{"formula": "wurtzite AlN", "sg": "P63mc", "case": "Sc on Al's site next to interstitial N, charge -3, atom: Al with 5 N at 1.92 to 2.04 Å, 1.9 Å from the defect", "xc": "r2SCAN", "net Bader charge on Al in the ground state [e]": 2.41, "Δq_Bader(Al) relative to the pristine bulk [e]": 0.01}
{"formula": "alpha-quartz SiO2", "sg": "P3221", "case": "Ge on Si's site next to S on O's site, in its lowest form at each charge", "xc": "r2SCAN", "remark": "not checked against measurements", "defect relaxation volume in charge state +1 at EF = E_VBM [Å3]": 14.5, "trace of the relaxation volume tensor for q = +1, EF at the CBM [Å3]": 29.4}
{"formula": "AlN:Be,Zr (4.17 and 4.17 cat%, respectively), layered hexagonal structure with the layers fixed flat", "case": "fully relaxed Al44Be2Zr2N48 supercell, one special quasi-random structure", "xc": "LDA", "remark": "not checked against measurements", "lattice parameter a [Å]": 3.282, "c [Å]": 4.146}
{"formula": "amorphous 2:1:2 indium-gallium-zinc oxide", "case": "Ga atom (bonded to 4 O; 3.85 Å from the defect) at an O vacancy (charge +2; the missing O was bonded to 2 In, 1 Ga and 1 Zn; nearest metals Zn at 2.0 Å, Ga at 2.5 Å, In at 2.6 Å, In at 2.7 Å and Ga at 2.8 Å)", "xc": "r2SCAN", "remark": "not checked against measurements; a learned potential made the glass; without the cell's charged background, about 0.2 eV higher per unit of positive charge; with the core hole its sign may differ", "initial-state Ga 1s core-level binding energy shift relative to the Ga average in the defect-free film [eV]": 0.27, "defect-induced initial-state shift in the Ga 1s binding energy of the same atom [eV]": 0.14}
{"formula": "gas-phase VOCl3 + (CH3)3CNH2 ⟶ VO((CH3)3CNH)Cl2 + HCl", "xc": "transition-state theory with Eckart tunneling on ωB97M-V//ωB97X-D3(BJ)", "remark": "this method missed its lab check on rates", "base-10 logarithm of the limiting high-pressure rate constant k∞ in cm³ molecule⁻¹ s⁻¹ at 100 °C": -21.6, "base-10 logarithm of the limiting high-pressure rate constant k∞ in cm³ molecule⁻¹ s⁻¹ at 200 °C": -20.3, "base-10 logarithm of the limiting high-pressure rate constant k∞ in cm³ molecule⁻¹ s⁻¹ at 300 °C": -19.5, "base-10 logarithm of the limiting high-pressure rate constant k∞ in cm³ molecule⁻¹ s⁻¹ at 400 °C": -18.8}
{"formula": "otherwise H-covered Si(001)-2×1", "case": "reaction GeH3SiH3(g) → GeH2SiH3* + H* (dissociative adsorption) at neighbouring atoms of two dimers in one row (bare Si and bare Si), 2.36 nm² cell", "xc": "transition-state theory on RPBE//r2SCAN+rVV10", "remark": "r2SCAN+rVV10 missed its lab check on barriers", "lg(r/s⁻¹) per free surface site, gas → TS, 1 Torr, 400 °C": 0.8, "lg(r/s⁻¹) per free surface site, gas → TS, 1 Torr, 600 °C": 1.0, "lg(r/s⁻¹) per free surface site, gas → TS, 1 Torr, 800 °C": 1.1, "lg(r/s⁻¹) per free surface site, gas → TS, 1 Torr, 1000 °C": 1.3}
{"formula": "short-circuited Mo(110)/wurtzite Al0.67Sc0.33N(0001)/Mo(110) capacitor", "case": "8 cation planes thick, ordered alloy with zigzag chains of the rarer cation, bcc Mo strained to fit the film, single domain, with Ti in place of the metal of the electrode's first plane at its top interface, polarized toward the top interface", "xc": "r2SCAN+rVV10", "remark": "the same calculation in HSE06 missed its lab check; an interface reacted", "n-type Schottky barrier with polarisation pointing away from the interface [eV]": 1.06, "conduction-band offset from the electrode Fermi level (P toward the interface) [eV]": 0.86, "hole injection barrier at the electrode from which the polarization points away [eV]": 2.24, "hole Schottky barrier height with polarization pointing toward the interface [eV]": 2.44}
{"formula": "amorphous HfO2 with 6.7 OH per nm²", "case": "band of the O-H stretch of hydrogen-bonded OH bonded to two Hf (one mode per cell) at the reacting site before the step O-HfCl3* + H2O → O-HfCl2(OH)* + HCl (earlier: HfCl4 binds at O-H and loses Cl as HCl), 1.2 nm² cell", "xc": "r2SCAN+rVV10", "remark": "one small patch, and a learned potential made the glass", "average bond length for the stretching mode [Å]": 1.028, "Cartesian interatomic force constant along the bond [eV/Å²]": 22.9, "hydrogen-bonding distance r(H···O) [Å]": 1.45}
{"formula": "bare rutile GeO2(110)", "case": "ordered monolayer of the amine C10H6F17N (R-NH2 → RNH2*, R = 1H,1H,2H,2H-perfluorodecyl), 3.74 molecules per nm², 2 per cell", "xc": "BEEF-vdW on rev-vdW-DF2 geometries", "remark": "not checked against measurements; sensitive to the slab's thickness", "reaction energy per molecule relative to the uncoated surface and gas-phase molecules (negative = favorable) [eV]": -1.85}
{"formula": "Rh(CH2CHCH2)(CO)2* → Rh(CH2CHCH)(CO)2* + H* on Rh(111) precovered with 2.0 CH2CHCH2/nm²", "case": "1.01 nm² surface supercell", "xc": "optB88-vdW//rev-vdW-DF2", "remark": "the same calculation in rev-vdW-DF2 missed its lab check on clean surfaces' barriers", "intrinsic activation energy of the surface step, from the adsorbed reactant [eV]": 0.97, "saddle-point energy with respect to the gaseous reactant [eV]": -2.27, "ΔETS relative to the clean surface (gas-phase reference for both) [eV]": 0.09}
{"formula": "clean Ru(0001) surface", "case": "band of the antisymmetric deformation of CH3 bonded to Pt (6 modes per cell) at the reacting site after the step Pt(MeCp)Me3 → C9H15Pt* + H* (Pt(MeCp)Me3 dissociates at a C-H bond of the ring's methyl), 1.0 nm² supercell", "xc": "r2SCAN+rVV10", "remark": "such values missed their lab check in r2SCAN+rVV10; the product may have lower forms", "intensity-weighted band center in the harmonic approximation [cm-1]": 1444, "harmonic wavenumber ν̃ of the deuterated analogue (D instead of H) [cm-1]": 1049}
{"formula": "reaction CCHCH2O* + O* → CCHCHO* + OH* on the Pt(111) surface", "xc": "r2SCAN+rVV10//rev-vdW-DF2", "remark": "the same calculation in rev-vdW-DF2 missed its lab check", "activation energy Ea (reference: reactants adsorbed separately) [eV]": 1.39}
{"formula": "hexagonal GaN", "case": "N_i–P_N, charge 0, spin 1/2, about Cs symmetry, nucleus: N with 4 Ga at 1.91 to 1.96 Å, 3.03 Å from the atom with the most spin, mean of 2 alike", "xc": "PBEsol on HSE06 geometries", "isotropic hyperfine parameter A_iso of ¹⁴N [MHz]": 10.2, "dipolar hyperfine coupling T of ¹⁴N (A∥ = A_iso + 2T) [MHz]": 1.27, "e²Qq/h (¹⁴N) [MHz]": -1.03, "spin density integrated over the atom's Voronoi cell [electrons]": 0.029}
{"formula": "gaseous NiClBr", "case": "name: bromochloronickel", "xc": "binary-encounter-Bethe (BEB) theory on G0W0 levels//ωB97X-D3(BJ)", "remark": "not checked against measurements", "total electron-impact ionization cross section Q_ion(100 eV) [Å²]": 9.99, "total electron-impact ionization cross section Q_ion(200 eV) [Å²]": 8.26, "total electron-impact ionization cross section Q_ion(500 eV) [Å²]": 5.14, "total electron-impact ionization cross section Q_ion(1000 eV) [Å²]": 3.22}
{"formula": "cubic SZn", "case": "point defect Al_Zn, charge +1, atom: Zn with 4 S at 2.32 to 2.40 Å, 3.8 Å from the defect", "xc": "r2SCAN", "net Bader charge on Zn in the ground state [e]": 0.94, "Δq_Bader(Zn) relative to the pristine bulk [e]": 0.00}
{"formula": "amorphous In2O3", "case": "In atom (bonded to 6 O at 2.09 to 2.25 Å), defect-free, quenched sample 7", "xc": "r2SCAN with semicore states", "remark": "such values missed their lab check, which had only other elements; a learned potential made the glass", "¹¹⁵In quadrupolar coupling constant C_Q [MHz]": -117}
{"formula": "the reaction Zn(C2H5)2* → Zn(C2H5)* + C2H5* on Mo(110) precovered with 2.3 (Cp) per nm²", "case": "1.75 nm² cell", "xc": "RPBE//rev-vdW-DF2", "remark": "no saddle was found on the path", "energy of the highest point on the proposed path relative to the gas-phase reactant [eV]": 0.47}
{"formula": "zinc-blende BP", "case": "point defect Ba_B", "xc": "G0W0@r2SCAN + r2SCAN relaxation energies", "remark": "not converged with the cell's size; not checked against measurements", "transition level ε(1+/0) measured from the VBM [eV]": 0.61, "transition level ε(0/1-) measured from the VBM [eV]": 1.32}
{"formula": "the gas-phase protolysis Pt(CH3)(cod)Cl + HCl → Pt(cod)Cl2 + CH4", "case": "cod: 1,5-cyclooctadiene", "xc": "transition-state theory with Eckart tunneling on ωB97M-V//ωB97X-D3(BJ)", "remark": "this method missed its lab check on rates", "base-10 logarithm of the limiting high-pressure rate constant k∞ in cm³ molecule⁻¹ s⁻¹ at 100 °C": -25.9, "base-10 logarithm of the limiting high-pressure rate constant k∞ in cm³ molecule⁻¹ s⁻¹ at 200 °C": -23.4, "base-10 logarithm of the limiting high-pressure rate constant k∞ in cm³ molecule⁻¹ s⁻¹ at 300 °C": -21.7, "base-10 logarithm of the limiting high-pressure rate constant k∞ in cm³ molecule⁻¹ s⁻¹ at 400 °C": -20.5}
{"formula": "p(2×2)-O/Ir(111) (0.25 ML, fcc hollow)", "case": "Cl atom (in C2H6ClSi; bonded to Si, and to Ir of the surface) of reacted SiMe2Cl2 (split into C2H6ClSi (on Ir and O) and Cl (on Ir)), at a coverage of 0.98/nm²", "xc": "RPBE ΔSCF on r2SCAN+rVV10 geometries", "remark": "not checked against measurements; other products may be lower", "core-level Cl 2p3/2 binding-energy shift (relative to Cl bonded to Si in gaseous SiMe2Cl2, after adding the adsorbate-free surface's work function) [eV]": -1.22}
{"formula": "amorphous In-Ga-Zn oxide (In:Ga:Zn = 2:3:1)", "case": "H atom (of a hydroxyl; nearest O at 0.988 and 1.89 Å; its O has Ga at 1.88 Å (which has 4 O), In at 2.15 Å (6 O)) at interstitial H (charge +1; as a hydroxyl; nearest metals Ga at 2.4 Å, In at 2.5 Å, Ga at 2.5 Å, Ga at 2.8 Å and Ga at 3.0 Å)", "xc": "r2SCAN", "remark": "such values missed their lab check, which had only other elements; a learned potential made the glass; includes a lasting rearrangement of the glass", "nuclear quadrupole coupling constant C_Q of ²H [MHz]": 0.223, "quadrupolar asymmetry parameter ηQ": 0.06}
{"formula": "4H-SiC", "sg": "P63mc", "case": "interstitial C next to interstitial O, net spin 1 μB at charge +1 and 0 μB at charge 0", "xc": "r2SCAN", "remark": "such energies were too low in their lab check", "vertical luminescence energy for conduction-band electron capture, initial defect charge +1 [eV]": 0.38, "vertical photoionisation energy for electron release from charge state 0 [eV]": 1.82, "vertical PL energy, valence band hole captured by the defect at q = 0 [eV]": 0.79, "vertical photoionisation energy for hole release from charge state +1 [eV]": 2.23}
{"formula": "otherwise H-terminated Ge(001)-(2×1)", "case": "reaction CH2CH(CH3)2* → H* + CH2C(CH3)2(g) (β-hydride elimination; the group's β H atom goes to the Ge atom that bore the alkyl) at the two atoms of one dimer (Ge-CH2CH(CH3)2 and Ge-H), surface cell area 2.56 nm²", "xc": "transition-state theory on r2SCAN+rVV10", "remark": "not checked against measurements", "common logarithm of the reaction rate constant over the barrier (s⁻¹) at T = 300 °C": -10.7, "common logarithm of the reaction rate constant over the barrier (s⁻¹) at T = 400 °C": -7.0, "common logarithm of the reaction rate constant over the barrier (s⁻¹) at T = 500 °C": -4.3}
{"formula": "amorphous 1:3:2 indium-gallium-zinc oxide", "case": "Zn atom (bonded to 4 O at 1.92 to 2.12 Å), pristine, quenched model 6", "xc": "r2SCAN with semicore states", "remark": "such values missed their lab check; a learned potential made the glass", "nuclear quadrupole coupling constant C_Q of ⁶⁷Zn [MHz]": 32.5}